orthorhombic Ca-Ga-Sn compound Ca4GaSn3 [Pmm2] was studied in r2SCAN, for the best-conducting or the mean polarisation (remark: above a zero of ε1 at 1.03 eV that is too damped to count), where its lowest plasmon energy for the most conductive or the average polarisation equals 12.17 eV.